First-principles data

formula & space group & case & theory & remark & result \\
\hline
cubic diamond (C) & - & Li at a substitutional site, charge +1, spin 1, about C3v symmetry, nucleus: C with 4 C at 1.54 to 1.57 Å, 4.45 Å from the atom with the most spin, mean of 3 alike & PBEsol on HSE06 geometries & may be spin-contaminated & isotropic ¹³C hyperfine coupling a -2.41 MHz; axial ¹³C hyperfine coupling b (A∥ = a + 2b) -0.63 MHz; net spin on the atom (in its Voronoi cell) -0.009 electrons \\
an O vacancy in amorphous In-Ga oxide (In:Ga = 1:2) & - & 32 sampled sites that can trap electrons, Fermi level at the conduction band minimum & HSE06 (relaxed in HSE06) & a learned potential made the glass; not checked against measurements & share of sites whose stable charge is +2 53 %; share of sites whose stable charge is 0 47 % \\
a-HfO$_2$ surface at a coverage of 6.7 OH/nm² & - & band of the bend of OH bonded to two Hf (mixed with the symmetric Hf-O stretch of OH bonded to two Hf; the 6th highest in wavenumber of 6 such; 2 modes per cell), 1.2 nm² supercell & DFT-PBEsol & such values missed their lab check in r2SCAN+rVV10; one small patch, and a learned potential made the glass; less sure, as it couples to atoms that were held & harmonic wavenumber (intensity-weighted mean) 455 cm-1 \\
NiSi & #62 & pair of nitrogen atoms substituting for nickel in off-center positions, MnP structure, 96-atom host supercell & DFT-r2SCAN & not checked against measurements; may include binding to the vacancy beside N; the two sharing one site, which wasn't tried, may be lower; the interaction reaches far, so further shells and periodic images may matter; only an order of magnitude, with no vibrational entropy & log10 of the equilibrium pairing constant (the pairs' concentration over the product of the lone atoms', all per host atom, in dilute solution at 100 °C) 22.4; log10 of the equilibrium pairing constant (the pairs' concentration over the product of the lone atoms', all per host atom, in dilute solution at 400 °C) 12.5 \\